DFT results

| Formula | Symmetry | Case | Functional | Result |
|---|---|---|---|---|
| HfMn6Sn6 | P6/mmm | - | r²SCAN+DMFT at 600 K with a fixed double counting | change in resistivity ρ on lowering the assumed scattering rate from Γ to Γ/10 1 %; paramagnetic-state power factor at 600 K from dynamical mean-field theory 0.0 μW/(cm K²); electron thermal conductivity at 600 K from dynamical mean-field theory 7.03 W/mK |
| Sc2Ag3 | I4/mmm | wavelength: 633, thickness: 10 | r²SCAN, from the optical spectrum | Drude plasma frequency 4.22 eV |